[DFT-r2SCAN] La2Ga3Ge (space group Pmm2): shear modulus = 57.8 GPa, Young's modulus = 138 GPa, Poisson ratio = 0.19, density = 6.58 g/cm³, hydrostatic bulk modulus = 74.3 GPa, universal anisotropy index = 0.15
[r2SCAN+rVV10] RbAuGeSe₃ (space group C2/m): formation energy = -0.61 eV/atom